DFT results

Within HSE, trigonal rubidium lead iridium hydride RbPbIrH6 (P3m1) (on the lattice of KPbIrH6) is found to have a calculated VBM–CBM gap of 2.9 eV. Within optB88-vdW, hexagonal scandium gold oxide ScAuO2 (P6_3/mmc) is found to have a calculated VBM–CBM gap of 1.7 eV. Within r²SCAN, tetragonal hafnium platinum boride HfPt2B2 (I4/mmm) is found to have a calculated VBM–CBM gap of 0.0 eV. Within HISS, hexagonal titanium tantalum aluminum carbide TiTa2AlC2 (P6_3/mmc) is found to have a calculated VBM–CBM gap of 0.0 eV. tetragonal LaIn3 intermetallic (I4/mmm) was studied in HSEsol, where its calculated VBM–CBM gap equals 0.0 eV. Experimentally, LaIn3 (AuCu3 type, Pm-3m) has a band gap of 0 eV (a metal, no gap). Within HSE, orthorhombic francium sodium thallium chloride Fr2NaTl3Cl6 (Amm2) is found to have a calculated VBM–CBM gap of 4.0 eV. Within HSE06+D3(BJ), rhombohedral TiSTe (R-3m) is found to have a calculated VBM–CBM gap of 0.0 eV. tetragonal magnesium silver tin sulfide MgAg2SnS4 (P-42m) (-2% biaxial strain in the (001) plane) was studied in DSH, where its calculated VBM–CBM gap equals 2.3 eV.